Calculated properties

Formula  System  Method  Remark  Position of the +2/+1 charge transition level relative to the valence-band maximum of 4H-SiC [eV]
C on Si's site with added H near the interface of SiO2 on the polar faces of 4H-SiC  0.8 Å into the 4H-SiC from interface 1, the Si face, (0001), of 4H-SiC against SiO2  HISS  one site in one model; one charge is only metastable; the passivant doesn't stay bonded at the defect; includes a wider rearrangement of the stack; its depth differs with its charge; the same calculation in HSE06 missed its lab check  -0.51